orthorhombic Fe₂AlIrO₆ (space group Pnnm) / r2SCAN / density 6.80 g/cm³ / energy above competing phases 179 meV/atom / cohesive energy 5.41 eV/atom
tetragonal NiPd₂Hg (space group P4/mmm) / r2SCAN / density 12.87 g/cm³ / energy above competing phases 85 meV/atom / cohesive energy 3.40 eV/atom / states at Fermi level 0.67 per eV per atom